* intermetallic Ti2Ta, slab cut parallel to the (10-11) plane, around 9 angstroms thick, outermost titanium swapped out for scandium: N12-SX density of states within about 0.2 eV of the Fermi level 0.840 states/eV per atom